Simulation summary

formula & symmetry & system & theory & remark & quadrupole coupling eQVzz/h of ⁶⁹Ga [MHz] & net spin on the atom (in its Voronoi cell) [electrons] \\
\hline
beta-gallium sesquioxide & - & N_O–N_O complex, charge +1, spin 1/2, on the O site with 3 Ga at a mean 1.87 Å and the O site with 3 Ga at a mean 1.87 Å, about C2h symmetry, nucleus: Ga with 6 O at 1.93 to 2.08 Å, 3.74 Å from the atom with the most spin, mean of 4 alike & PBEsol on HSE06 geometries & this charge is never the stable one & 11.7 & 0.000 \\
α-gallium mononitride & - & Ga_N, charge 0, spin 1, about C3v symmetry, nucleus: Ga with 3 N at 1.96 to 1.97 Å and 1 Ga at 2.22 Å, 2.22 Å from the atom with the most spin & PBEsol on HSE06 geometries & - & -21.4 & 0.012 \\
InGaZnO₄ (indium gallium zinc oxide) & P2/m & V_Zn–Si_Ga complex, Ga and Zn ordered in rows, charge 0, spin 1/2, about C1 symmetry, nucleus: Ga with 5 O at 1.87 to 2.18 Å, 1.89 Å from the atom with the most spin & PBEsol on HSE06 geometries & this charge is never the stable one & -8.84 & -0.006 \\